At the HSE06 hybrid DFT level, the Si_Y defect in cubic yttrium sesquioxide (Y site with O coordination number 6 and average bond distance 2.28 Å, supercell moment 0 μB for charge -1, 1 μB for charge -2, metastable atomic arrangement for charge -1) (remark: it has rearranged away from the named sites; the host also self-traps holes; such values missed their lab check) shows an emission linewidth at 0 K for hole capture by the -2 charge state of 0.50 eV.

According to HISS, a nearest-neighbor Mg_Si–C_i pair in 4H-carborundum (Si_k site, net magnetic moment 1 μB when the charge is -1 and 0 μB when it is -2) (remark: such values missed their lab check) has an emission linewidth at 0 K for hole capture by the -2 charge state of 0.51 eV.

At the HSE06 hybrid DFT level, a nearest-neighbor Bi_Si–Sb_Si pair in c-elemental silicon (total magnetic moment 0 μB for q = +2 and 1 μB for q = +1) (remark: the pair isn't bound at some charges; such values missed their lab check) shows a photoluminescence linewidth at 0 K for recombination of a conduction-band electron with the defect in charge state +2 of 0.04 eV and an emission linewidth at 0 K for hole capture by the +1 charge state of 0.06 eV.

According to DD-r²SCAN, a nearest-neighbor Mo_In–V_In pair in bixbyite diindium trioxide [Ia-3, no. 206] (first In site 6-coordinate by O, mean 2.18 Å, second In site 6-coordinate by O, mean 2.19 Å, spin-only moments 1 μB (charge +1) and 0 μB (charge 0)) (remark: one charge is never the lowest (negative U); such values missed their lab check) has a photoluminescence linewidth at 0 K for recombination of a conduction-band electron with the defect in charge state +1 of 0.50 eV.

At the HSE06 hybrid DFT level, a nearest-neighbor O_N–H_i pair in α-gallium mononitride (total magnetic moment 1 μB for q = +1 and 0 μB for q = 0, metastable configuration at q = 0) (remark: one charge is never the lowest (negative U); the pair isn't bound at some charges; such values missed their lab check) shows an emission linewidth at 0 K for hole capture by the 0 charge state of 0.47 eV.

At the HISS level, the Ir_Ga defect in 3C-gallium monophosphide (total magnetic moment 1 μB for q = +1 and 0 μB for q = 0) (remark: the spin is unsure; a lower electronic state was found; such values missed their lab check) shows a photoluminescence linewidth at 0 K for recombination of a conduction-band electron with the defect in charge state +1 of 0.11 eV and an emission linewidth at 0 K for hole capture by the 0 charge state of 0.16 eV.

At the HSE06 hybrid DFT level, a nearest-neighbor Zn_Al–H_i pair in corundum (aluminum(III) oxide) (total magnetic moment 1 μB for q = +1 and 0 μB for q = 0) (remark: such values missed their lab check) shows a photoluminescence linewidth at 0 K for recombination of a conduction-band electron with the defect in charge state +1 of 0.75 eV.

At the HISS level, a vacancy of O next to a vacancy of Zr in HfZrO4 [Pc] (on the O site with 2 Hf + 1 Zr neighbours at a mean 2.11 Å, net spin 1 μB at charge +1 and 0 μB at charge 0, in a metastable form at charge 0) (remark: such values missed their lab check) shows a photoluminescence linewidth at 0 K for recombination of a conduction-band electron with the defect in charge state +1 of 0.64 eV.

According to HISS, the Rh_Sn defect in rutile tin(IV) oxide (total magnetic moment 1 μB for q = 0 and 0 μB for q = -1) (remark: such values missed their lab check) has a photoluminescence linewidth at 0 K for recombination of a conduction-band electron with the defect in charge state 0 of 0.55 eV and an emission linewidth at 0 K for hole capture by the -1 charge state of 0.53 eV.

According to HISS, the N_O defect in monoclinic zirconium(IV) oxide [P21/c, no. 14] (O site with Zr coordination number 3 and average bond distance 2.09 Å, supercell moment 1 μB for charge +4, 0 μB for charge +3, metastable atomic arrangement for charge +3) (remark: it has rearranged away from the named sites; one charge is never the lowest (negative U); such values missed their lab check) has a photoluminescence linewidth at 0 K for recombination of a conduction-band electron with the defect in charge state +4 of 0.53 eV.

According to HISS, a nearest-neighbor Sn_C–H_i pair in cubic diamond (carbon) (total magnetic moment 1 μB for q = 0 and 0 μB for q = -1) (remark: the pair isn't bound at some charges; such values missed their lab check) has a photoluminescence linewidth at 0 K for recombination of a conduction-band electron with the defect in charge state 0 of 0.34 eV and an emission linewidth at 0 K for hole capture by the -1 charge state of 0.31 eV.